Simulation summary

We ran DFT (LDA) on the (11-20) surface of AgCrSeTe (R3m) (5.6 Å film) and found that its largest spin moment on one atom is 2.853 μB.
When trigonal ordered In0.5Ga0.5Sb0.5As0.5 (11-20) (P3m1, trigonal) (4.2 Å thick film) is calculated with DFT (LDA), the mean distance to the nearest neighbour is 2.485 Å, the distance between the film's outermost nuclei is 3.130 Å and the shortest distance between two atoms is 2.381 Å.
We ran DFT (r2SCAN) on Sc substituting for La in rock-salt LaTe (Fm-3m) (1 in 16) and found that its substitution energy is 1.53 eV.
When As substituting for Se in KNaSe (F-43m) (1 in 8) is calculated with DFT (r2SCAN), the lattice constant a is 7.322 Å, the mean distance from the doped site to its 8 nearest neighbours is 3.213 Å and the change in volume per atom is 1.125 %.
We ran DFT (LDA) on tetragonal Fe-Co-Ni compound Fe2CoNi (110) (P4/mmm, tetragonal) (8.1 Å thick film) (remark: doubtful: the cells may differ in a second way, such as a distortion that only some of them made, so their differences needn't come from the stated change) and found that its mean distance to the nearest neighbour is 2.350 Å, its distance between the film's outermost nuclei is 6.264 Å and its shortest distance between two atoms is 2.337 Å.
When a neutral Ni vacancy (V_{Ni}) (site 2 of 3) in monoclinic Ni3Pt5Ge2Si6 (Pm, monoclinic) (32-atom supercell, referenced to the pure elements) is calculated with DFT (r2SCAN) (remark: doubtful: it includes the strain energy of another functional's geometry), the defect formation energy is 1.57 eV.
We ran WC on rhombohedral tantalum tungsten nitride TaW2N3 (R32, rhombohedral) (remark: doubtful: it includes the strain energy of another functional's geometry) and found that its energy of formation is -0.63 eV per atom.
When trigonal lithium tin nitride Li2SnN2 (11-20) (P-3m1, trigonal) (9.8 Å thick film) is calculated with revPBE+D3(BJ), the ionization potential is 4.17 eV.
We ran PET-OMat-S (machine-learned potential) on tetragonal strontium europium germanide SrEuGe4 (I-4m2, tetragonal) and found that its energy of formation is -0.50 eV per atom.
When a neutral C vacancy (site 3 of 3) in Ta4NbC5 (R-3m) (40-atom cell) is calculated with DFT (PBEsol), the density of states within about 0.4 eV of the Fermi level is 0.340 states/eV per atom.
We ran HSE06@PBE on beta-GaInO3 (100) (6.4 Å thick film) (remark: doubtful: the step to a band edge, which was taken from another method's bands, may not hold here) and found that its computed band gap is 3.52 eV. In experiments on bulk GaInO3 (β-Ga2O3 type, C2/m), the band gap is 3.3 eV (approximate).
When tetragonal Zr-Ag compound Zr2Ag (001) (I4/mmm, tetragonal) (11.9 Å thick film) is calculated with DFT (PBEsol), the mean distance to the nearest neighbour is 2.961 Å, the distance between the film's outermost nuclei is 9.680 Å and the shortest distance between two atoms is 2.954 Å.
When N replacing O (N_{O}) in cuprite cuprous oxide (1 of 8 replaced) is calculated with DFT (PBE), the computed widest gap near the Fermi level is 0.450 eV and the computed gap between filled and empty levels is 0.000 eV. In the lab, undoped Cu2O (cuprite, Pn-3m) shows a band gap of 2.0 eV.
When monoclinic ordered Al0.75In0.25N (Cm, monoclinic) is calculated with vdW-DF-cx (remark: doubtful: it includes the strain energy of another functional's geometry), the energy of formation is -1.22 eV per atom.
We ran hybrid DFT (HSE06) on P replacing S (P_{S}) in hexagonal MoSSe (P-6m2, hexagonal) (25% P doping) and found that its computed gap between filled and empty levels is 0.000 eV.
We ran DFT (r2SCAN) on zincblende magnesium selenide (110) (6.3 Å thick film) and found that its mean distance to the nearest neighbour is 2.512 Å, its distance between the film's outermost nuclei is 4.415 Å and its shortest distance between two atoms is 2.488 Å.
When Ni replacing Si (Ni_{Si}) in tetragonal WGeSi (P4/nmm, tetragonal) (1 of 8 replaced) is calculated with DFT (PBEsol), the lattice constant a is 3.236 Å, the lattice constant c is 8.083 Å, the mean distance from the doped site to its 10 nearest neighbours is 2.595 Å and the change in volume per atom is -0.109 %.
When zincblende Si0.5Sn0.5 is calculated with rev-vdW-DF2, the longitudinal speed of sound in a polycrystal is 4.873 km/s, the transverse speed of sound in a polycrystal is 2.909 km/s and the elastic Debye temperature is 315.1 K.
We ran PBE+D3 on a neutral Cl vacancy in BiSeCl (Pnma) (24-atom cell, from the pure elements) (remark: doubtful: it includes the strain energy of another functional's geometry) and found that its defect formation energy is 2.66 eV.
We ran DFT (PBE) on orthorhombic B3N2As (100) (Imm2, orthorhombic) (7.1 Å thick film) and found that its mean distance to the nearest neighbour is 1.627 Å, its distance between the film's outermost nuclei is 6.680 Å and its shortest distance between two atoms is 1.472 Å.
When trigonal In3PAsSb (11-20) (P3m1, trigonal) (8.7 Å thick film) is calculated with hybrid DFT (HSE06), the ionization potential is 5.25 eV.
When a nanosheet of rhombohedral BiSbSe3 (R3m, rhombohedral) (1-layer) is calculated with r2SCAN+D3(BJ) (remark: doubtful), the electron affinity is 4.86 eV.
We ran MACE-MPA-0 (machine-learned potential) on monoclinic ordered Sn0.2Si0.1Ge0.7 (Cm, monoclinic) and found that its energy of formation is 0.05 eV per atom.
We ran DFT (LDA) on a neutral Te vacancy (V_{Te}) (next to 1 Ga and 3 Li) in rhombohedral lithium gallium telluride (LiGaTe2) (R3m, rhombohedral) (28-atom supercell, referenced to the pure elements) (remark: doubtful: it includes the strain energy of another functional's geometry) and found that its defect formation energy is 0.84 eV.